First-principles data

revPBE predicts that Mo substituting for Zr (site 2 of 2) in orthorhombic Zr2VCoH6 in Amm2 (site fraction 1/6) has a density of states within about 0.4 eV of the Fermi energy of 0.428 states/eV per atom, a spin polarisation near the Fermi level of -8.32 %, a net spin magnetic moment per cell of 1.903 Bohr magnetons and a maximum atom-resolved spin moment of 1.146 Bohr magnetons. PBE+D3(BJ) predicts that orthorhombic copper disulfide in Pnnm has a density of states within about 0.4 eV of the Fermi energy of 0.437 states/eV per atom. r2SCAN meta-GGA gives the neutral Ru vacancy in cubic NbRu2Al in Fm-3m (simulation box of 32 atoms) a density of states within about 0.4 eV of the Fermi energy of 0.297 states/eV per atom. DFT (PBEsol) gives Hf4CN2 in I-4m2 a density of states within about 0.4 eV of the Fermi energy of 0.481 states/eV per atom. DFT (PBEsol) gives MnW3Co2Ni2 in Fmm2 a density of states within about 0.4 eV of the Fermi energy of 0.933 states/eV per atom. r2SCAN meta-GGA gives L12 Ni3Pd in Pm-3m a density of states within about 0.4 eV of the Fermi energy of 1.177 states/eV per atom, a spin polarisation near the Fermi level of -75.09 %, a maximum atom-resolved spin moment of 0.893 Bohr magnetons and a mixing energy relative to Ni and Pd in the Fm-3m structure of 32.78 meV per atom. DFT-LDA predicts that Hf substituting for Zr (next to 5 C and 1 N) in tetragonal Zr2CN in P4/mmm (doped with 16.7% hafnium) has a density of states within about 0.4 eV of the Fermi energy of 0.246 states/eV per atom. r2SCAN meta-GGA predicts that IrO2 in P42/mnm has a density of states within about 0.4 eV of the Fermi energy of 0.473 states/eV per atom. DFT (PBE) predicts that Fe3ZnC in Pm-3m has a density of states within about 0.4 eV of the Fermi energy of 0.853 states/eV per atom, a spin polarisation near the Fermi level of -49.05 % and a maximum atom-resolved spin moment of 1.453 Bohr magnetons. DFT (PBEsol) predicts that trigonal Ni2In3 in P-3m1 has a density of states within about 0.4 eV of the Fermi energy of 0.343 states/eV per atom. PBE+D3(BJ) predicts that neutral antisite Pd on the Ta sublattice in monoclinic Ta2PdS6 in C2/m (simulation box of 27 atoms) has a density of states within about 0.4 eV of the Fermi energy of 0.203 states/eV per atom. rev-vdW-DF2 gives neutral interstitial Ti in hexagonal Ti4ZnSnN2 in P-6m2 (simulation box of 32 atoms) a density of states within about 0.4 eV of the Fermi energy of 0.587 states/eV per atom.